Simulation summary

SiGe [#187], +3.6% shear strain between [0001] and [11-20]; DFT (PBEsol); lowest Γ-point phonon frequency excluding acoustic modes (imaginary reported as negative): 59.97 cm^-1
Ba₄PCl₅ [#71]; r2SCAN meta-GGA; lowest Γ-point phonon frequency excluding acoustic modes (imaginary reported as negative): 42.41 cm^-1; direction-averaged optical dielectric constant: 3.443; isotropically averaged refractive index n(λ → ∞): 1.856
CuSc₂O [#160], -1.5% biaxial strain in the (0001) plane; DFT (PBEsol); lowest Γ-point phonon frequency excluding acoustic modes (imaginary reported as negative): 135.0 cm^-1
LaAu₄Ag₂ [#139]; PET-MAD-S 1.6 (machine-learned potential); lowest Γ-point phonon frequency excluding acoustic modes (imaginary reported as negative): 49.24 cm^-1
Ag₃RbS₂ [#115], at 0.5 GPa; PET-OMat-S (machine-learned potential); lowest Γ-point phonon frequency excluding acoustic modes (imaginary reported as negative): -75.75 cm^-1
rubidium bisulfide [#11]; r2SCAN meta-GGA; lowest Γ-point phonon frequency excluding acoustic modes (imaginary reported as negative): 35.71 cm^-1; direction-averaged optical dielectric constant: 2.647; isotropically averaged refractive index n(λ → ∞): 1.627
Ca4PbO5 [I4], on the lattice of Sr4PbO5; DFT (PBEsol); lowest Γ-point phonon frequency excluding acoustic modes (imaginary reported as negative): 34.23 cm^-1
C3S2 [Cmce], at 0.5 GPa; optPBE-vdW; lowest Γ-point phonon frequency excluding acoustic modes (imaginary reported as negative): 26.97 cm^-1